Calculated properties

HSE06 gives BaSnIr2O6 (Cmcm, #63) (temperature: 300) a lattice thermal conductivity along the most conductive direction at 300 K from the Boltzmann transport equation with HSE06 of 20.14 W m-1 K-1, an average isotopically pure lattice thermal conductivity at 300 K (BTE, HSE06) of 13.98 W m-1 K-1, a HSE06-BTE ratio of four-phonon to total scattering for heat-conducting modes at T = 300 K of 5.9 %, a phonon mean free path at 50% cumulative lattice thermal conductivity at 300 K (BTE, HSE06) of 33.6 nm, a phonon thermal conductivity along a at 300 K from the BTE with HSE06 force constants of 17.97 W m-1 K-1 and a bb component of the lattice thermal conductivity tensor at 300 K (BTE with HSE06 force constants) of 20.14 W m-1 K-1.